{"compound": "bare Mo(110) surface", "system": "reaction C3H10NSi* → CH3* + C2H7NSi* at a full inhibitor layer of hexamethyldisilazane (bound by SiMe3(NHSiMe3) → SiC3H10N* + SiC3H9*; 1.3 per nm²), 1.54 nm² cell", "method": "transition-state theory on rev-vdW-DF2//r2SCAN+rVV10", "remark": "r2SCAN+rVV10 missed its lab check on layers' densities and losses; with estimated vibrations", "Arrhenius activation energy of the forward reaction (250 °C) [eV]": 0.80, "log10 of the rate constant of the forward reaction in s⁻¹ (250 °C)": 4.8, "log10 of the forward rate per site in s⁻¹, ignoring the reverse reaction (250 °C)": 4.8}
{"compound": "bare W(110)", "system": "reaction C8H18O3P* → C8H18O2P* + O* at a full inhibitor layer of octylphosphonic acid (bound by OctPO3H2 → PC8H18O3* + ½ H2; 5.4 per nm²), 1.48 nm² cell", "method": "transition-state theory on optB88-vdW//r2SCAN+rVV10", "remark": "r2SCAN+rVV10 missed its lab check on layers' densities and losses; an unconfirmed saddle; the saddle covers only part of the step; with estimated vibrations", "Arrhenius activation energy of the forward reaction (250 °C) [eV]": 1.03, "log10 of the rate constant of the forward reaction in s⁻¹ (250 °C)": 3.6, "log10 of the forward rate per site in s⁻¹, ignoring the reverse reaction (250 °C)": 3.6}
{"compound": "bare Ru(0001)", "system": "reaction C6H18NSi2* → CH2* + C5H16NSi2* at a full inhibitor layer of hexamethyldisilazane (bound by SiMe3(NHSiMe3) → Si2C6H18N* + ½ H2; 1.9 per nm²), 1.57 nm² cell", "method": "transition-state theory on r2SCAN+rVV10", "remark": "this method missed its lab check on layers' densities and losses; with estimated vibrations", "Arrhenius activation energy of the forward reaction (250 °C) [eV]": 0.14, "log10 of the prefactor of the forward reaction in s⁻¹ (250 °C)": 12.9, "log10 of the rate constant of the forward reaction in s⁻¹ (250 °C)": 11.6, "log10 of the forward rate per site in s⁻¹, ignoring the reverse reaction (250 °C)": 11.6}
{"compound": "aminated monoclinic HfO2(001) with 3.8 × 10¹⁴ cm⁻² bridging NH2 and 3.8 × 10¹⁴ cm⁻² bridging OH", "system": "reaction C6H6N* + H* → aniline at a full inhibitor layer of aniline (bound by aniline + NH2* → C6H6N* + NH3; 3.8 per nm²), 1.06 nm² cell", "method": "transition-state theory on rev-vdW-DF2//r2SCAN+rVV10", "remark": "r2SCAN+rVV10 missed its lab check on layers' densities and losses; the slab has a lower form", "Arrhenius activation energy of the forward reaction (250 °C) [eV]": 0.66, "log10 of the rate constant of the forward reaction in s⁻¹ (250 °C)": 7.0, "log10 of the reverse rate constant in s⁻¹ (250 °C)": 6.4, "Arrhenius activation energy of desorption of the gaseous product (250 °C) [eV]": 1.37, "log10 of the rate constant of desorption of the gaseous product in s⁻¹ (250 °C)": 4.8}
{"compound": "TiN(111), with a full layer of O in the places of the next N, and H on one O in three", "system": "reaction C6H11O* + H* → C6H12O at a full inhibitor layer of 3-hexyne (bound by hexyne + H* → C6H11*; 3.1 per nm²), 1.62 nm² cell", "method": "transition-state theory on r2SCAN+rVV10", "remark": "this method missed its lab check on layers' densities and losses", "Arrhenius activation energy of the forward reaction (250 °C) [eV]": 1.72, "log10 of the prefactor of the forward reaction in s⁻¹ (250 °C)": 13.1, "log10 of the rate constant of the forward reaction in s⁻¹ (250 °C)": -3.4, "log10 of the reverse rate constant in s⁻¹ (250 °C)": 11.8, "Arrhenius activation energy of desorption of the gaseous product (250 °C) [eV]": 0.81, "log10 of the prefactor of desorption of the gaseous product in s⁻¹ (250 °C)": 18.7}